{"formula": "ordered Cd0.8Zn0.2Te", "sg": "Imm2, #44", "case": "-4.5% biaxial strain in the (001) plane", "xc": "optB88-vdW", "hole mass (harmonic mean over directions) [m_e]": 0.130}